Task: estimate the HSE06 hybrid DFT result for a complex of Li in an interstitial position and a Sn dopant on a Hf site in monoclinic hafnium oxide in P2$_{1}$/c (net magnetization 1 μB (q = 0), 0 μB (q = -1), metastable geometry for q = 0) (remark: one charge is never the lowest (negative U)).
Answer: generalized coordinate change ΔQ, charge states 0/-1 2.04 amu^½ Å and maximum displacement of any atom between the q = 0 and q = -1 geometries 0.20 Å

Task: estimate the r2SCAN molecular dynamics result for the recoil ejection of SiCl from the surface of α-cristobalite SiO2(101) with 4.9 single silanols per nm², then modified (added HCl: 0.6 per nm²) (kick along the outward normal to the group SiCl as a whole, which has 3 Si-O bonds to the surface and whose Si lies 3.51 Å below the highest atom, 1.63 nm² cell at 0 K) (remark: not checked against measurements; it's so stretched that it may come apart).
Answer: outward E$_{kin}$ of SiCl after escape (estimate for 41.5 eV recoil) 15.93 eV